crystal, symmetry, method, result
Na₃CrO₄ (sodium chromium oxide), "P2₁, No. 4", r2SCAN+U, mean combined spin moment of each Cr atom and the polarization it induces 1 μ_B
ScZr2ZnN, P4/mmm, r²SCAN, ρλ figure of merit along the worst transport axis 16.5 ×10⁻¹⁶ Ω m²
CsBSe2, C2/c, r2SCAN+rVV10, "c-axis hole mass m_h,c 0.77 m_e; hole effective mass along a* 1.2 m_e"
SrPu2H8, C2/m, r²SCAN, "DOS effective mass m_d* of the conduction band 27 m_e; effective conduction band density of states (300 K) 3.6e+21 per cm³; energy separation to the next conduction band of the same spin 0.11 eV; effective mass (holes) 15 m_e; m*_DOS,h 18 m_e; VB effective density of states at 300 K 2e+21 per cm³"